First-principles data

bcc Mo(111) with a single N adatom per supercell, periodic surface cell of 155 Å²
functional: LAK + Boltzmann transport
remark: the same calculation in r2SCAN missed its lab check
fraction of drift momentum lost in surface scattering, 1 - p (0 if specular): 0.894
surface-scattering contribution to the resistivity–thickness product per surface, thick-film limit: 10.63 μΩ cm nm
σd (diffuse scattering, per defect): -8.4 Å²
rise in ρd above the clean-surface value, normalised to one defect per nm²: -0.99 μΩ cm nm

Si-terminated OsSi(100) surface, CsCl structure type, atomically flat and clean, smallest surface unit cell
functional: PBEsol+SOC + Boltzmann transport
remark: the same calculation in r2SCAN missed its lab check on pure metals
fraction of drift momentum lost in surface scattering, 1 - p (0 if specular): 0.869
surface-scattering contribution to the resistivity–thickness product per surface, thick-film limit: 39.11 μΩ cm nm
pre-relaxation diffuseness 1 - p of electron scattering (0 if perfectly specular): 0.863
excess resistivity × film thickness per surface, thick-film limit, assuming completely diffuse surface scattering: 45.01 μΩ cm nm

bcc W(110) with 7.9 N atoms per nm², deposited at random and annealed, mean of 2 samples, 114 Å² surface cell
functional: PBEsol+SOC + Boltzmann transport
remark: the same calculation in r2SCAN missed its lab check
fraction of drift momentum lost in surface scattering, 1 - p (0 if specular): 0.630
excess resistivity × film thickness per surface, thick-film limit, mean over current directions: 9.92 μΩ cm nm
thickness-normalised excess resistivity Δρ·d for one surface of a thick film, current in the [001] direction: 11.96 μΩ cm nm
thickness-normalised excess resistivity Δρ·d for one surface of a thick film, current in the [1-10] direction: 7.88 μΩ cm nm

fcc Rh(100) after random deposition of 4.3 O atoms per nm² and a subsequent anneal, configurational average (2 samples), supercell area A = 116 Å²
functional: PBEsol + Boltzmann transport
remark: the same calculation in r2SCAN missed its lab check; the samples are probably one ordered structure
fraction of drift momentum lost in surface scattering, 1 - p (0 if specular): 0.947
surface-scattering contribution to the resistivity–thickness product per surface, thick-film limit: 6.35 μΩ cm nm

bcc W(100) under a monolayer of hexagonal BN, periodic surface cell of 161 Å²
functional: LAK + Boltzmann transport
remark: the same calculation in r2SCAN missed its lab check; the bare face reconstructs in this cell
fraction of drift momentum lost in surface scattering, 1 - p (0 if specular): 0.755
surface-scattering contribution to the resistivity–thickness product per surface, thick-film limit: 17.32 μΩ cm nm

(110)-oriented FCC Cu surface with one H atom adsorbed at the same site in every primitive surface cell, smallest surface unit cell
functional: r2SCAN + Boltzmann transport
remark: this method missed its lab check; the layer's order was imposed; the layer has no moiré or disorder to scatter from
fraction of drift momentum lost in surface scattering, 1 - p (0 if specular): 0.551
excess resistivity × film thickness per surface, thick-film limit, mean over current directions: 7.25 μΩ cm nm
thickness-normalised excess resistivity Δρ·d for one surface of a thick film, current in the [1-10] direction: 5.03 μΩ cm nm
thickness-normalised excess resistivity Δρ·d for one surface of a thick film, current in the [001] direction: 9.48 μΩ cm nm

H/NiAl(111) (CsCl type, Al termination, 1 adatom/cell), periodic surface cell of 128 Å²
functional: PBEsol + Boltzmann transport
remark: the same calculation in r2SCAN missed its lab check on pure metals
fraction of drift momentum lost in surface scattering, 1 - p (0 if specular): 0.745
surface-scattering contribution to the resistivity–thickness product per surface, thick-film limit: 11.66 μΩ cm nm
σd (diffuse scattering, per defect): -2.5 Å²
rise in ρd above the clean-surface value, normalised to one defect per nm²: -0.40 μΩ cm nm

D513 Ni2Al3(11-20) with 8.1 O atoms per nm², deposited at random and annealed, configurational average (2 samples), supercell area A = 135 Å²
functional: r2SCAN + Boltzmann transport
remark: this method missed its lab check on pure metals
fraction of drift momentum lost in surface scattering, 1 - p (0 if specular): 0.816
excess resistivity × film thickness per surface, thick-film limit, mean over current directions: 24.83 μΩ cm nm
thickness-normalised excess resistivity Δρ·d for one surface of a thick film, current in the [0001] direction: 29.73 μΩ cm nm
thickness-normalised excess resistivity Δρ·d for one surface of a thick film, current in the [1-100] direction: 19.92 μΩ cm nm